Calculated properties

[revTPSS] GaAlF6 (R-3): energy of mixing ΔE_mix (reference states: AlF3 and GaF3, both in space group R-3c) = 6.109 meV per atom